{"formula": "c-BN", "case": "Mn dopant on a B site, charge +2, spin 1, about Td symmetry, nucleus: B with 4 N at 1.56 to 1.58 Å, 4.44 Å from the atom with the most spin, mean of 12 alike", "xc": "HSE06", "¹¹B nuclear quadrupole coupling eQV_zz/h [MHz]": 0.32, "η_Q": 0.19, "net unpaired spin inside the atomic Voronoi polyhedron [electrons]": 0.000}